Simulation summary

Formula & Space group & Method & Absorption cross section per particle volume (C_abs/V) for a small sphere immersed in water, 400 to 700 nm [μm²/μm³] & Absorption cross section per particle volume (C_abs/V) for a small sphere immersed in water, 700 to 1350 nm [μm²/μm³] \\
\hline
Ni8Si2B & C2/m & r²SCAN & 17 & 5.3 \\
orthorhombic PdAsS & Pca2_1 & r²SCAN & 14 & 6.6 \\
Ca3Ni2In7 & Cmmm & r²SCAN & 21 & 3.9 \\
orthorhombic LaCu3In2 & Cmmm & r²SCAN & 21 & 5.3 \\
NbCuZnIn & Pmmm & r²SCAN & 12 & 7.9 \\
rhombohedral CaAg2Au4Al & R-3m & r²SCAN & 18 & 3.1 \\
monoclinic Y6As2Te3S & C2/m & r2SCAN+rVV10 & 16 & 15 \\
NiAs-type RhBi & P6_3/mmc & r²SCAN & 18 & 4.9 \\